Computed values

Within PBEsol, the Al_i defect in Al1 Au1 (P21/m) (cell with β = 92°) (remark: the same calculation in r2SCAN missed its lab check on diffusion in compounds; a lower path may exist) is found to have a migration barrier (across (100)) of 0.51 eV, an activation energy of diffusion, formation plus migration (across (100), stoichiometric crystal at 300 °C) of 2.48 eV, a migration barrier (along b) of 0.12 eV, an activation energy of diffusion, formation plus migration (along b, stoichiometric crystal at 300 °C) of 2.09 eV, a migration barrier (across (001)) of 0.83 eV and an activation energy of diffusion, formation plus migration (across (001), stoichiometric crystal at 300 °C) of 2.80 eV.